Computed values

DFT (PBEsol) run on trigonal MgZn5S3Se3 in P3m1, No. 156 finished: hole conductivity effective mass (directional harmonic mean) = 0.328 m0
rev-vdW-DF2 run on rhombohedral Zn3GeO4 in R3m, No. 160 (remark: doubtful: the gap is so narrow that the bands may be inverted) finished: hole conductivity effective mass (directional harmonic mean) = 5.115 m0
optB88-vdW run on monoclinic In2GaAlS5O in Cm, No. 8 finished: hole conductivity effective mass (directional harmonic mean) = 1.203 m0
PBE+D3(BJ) run on monoclinic ordered W0.5Mo0.5S0.75Se1.25 in Pm, No. 6, +2.4% biaxial strain in the (001) plane finished: hole conductivity effective mass (directional harmonic mean) = 0.740 m0, strain energy = 15.87 meV/atom, mean in-plane stress (negative in compression) = 5.483 GPa
PBE+D3(BJ) run on 3R-molybdenum diselenide, -0.75% biaxial strain in the (0001) plane finished: hole conductivity effective mass (directional harmonic mean) = 0.947 m0, strain energy = 1.635 meV/atom, mean in-plane stress (negative in compression) = -1.676 GPa [measured: MoSe2 (phase not stated): hole mass 0.67 m_e (monolayer, spin-resolved, lighter of two spin-split valence bands)]
WC run on orthorhombic ordered Ga0.5Al0.5N in Pmn21, No. 31, +2.4% uniaxial strain along [100] finished: hole conductivity effective mass (directional harmonic mean) = 0.561 m0
PBE+D3 run on Sr3AsCl3 in Pm-3m finished: hole conductivity effective mass (directional harmonic mean) = 0.366 m0
TPSS run on Hf3Se5S, 2D slab, +2.4% biaxial strain in its plane finished: hole conductivity effective mass (directional harmonic mean) = 0.212 m0